First-principles data

tetragonal BeTa2 [I4/mcm, No. 140] by r2SCAN -> volume 15 Å³ per atom
rhombohedral UHg2PbO6 [R-3, No. 148] by r2SCAN -> volume 16 Å³ per atom
monoclinic LaRbCs2F6 [P2_1/c, No. 14] by r2SCAN -> volume 24 Å³ per atom
hexagonal Ca3Si5 [P-62m, No. 189] by r2SCAN -> volume 22 Å³ per atom
monoclinic MoBa3O6 [C2/m, No. 12] by r2SCAN -> volume 17 Å³ per atom
monoclinic MoV2Te5Se [Cm, No. 8] by r²SCAN+rVV10 -> volume 25 Å³ per atom
β-ReCl4 [P2/c] by r²SCAN+rVV10 -> volume 24 Å³ per atom
orthorhombic InF (indium(I) fluoride) [Pnma, No. 62] by r²SCAN+rVV10 -> volume 19 Å³ per atom
Ag5Ge2Te7 [C2] by r²SCAN+rVV10 -> volume 31 Å³ per atom
monoclinic SnHfGe2O7 [C2, No. 5] by r2SCAN -> volume 14 Å³ per atom
ZrAu4In [Cmmm] by r2SCAN -> volume 19 Å³ per atom
rhombohedral Al3GaPd4 [R3, No. 146] by r2SCAN -> volume 14 Å³ per atom
monoclinic ZrPa2Na2Se6 [C2/m, No. 12] by r²SCAN+rVV10 -> volume 26 Å³ per atom
tetragonal PdZr2Hf [P4/mmm, No. 123] by r2SCAN -> volume 20 Å³ per atom
monoclinic Ca4GeI4 [C2/m, No. 12] by r²SCAN+rVV10 -> volume 35 Å³ per atom
hexagonal Nb3MnTe6 [P6_322, No. 182] by r²SCAN+rVV10 -> volume 25 Å³ per atom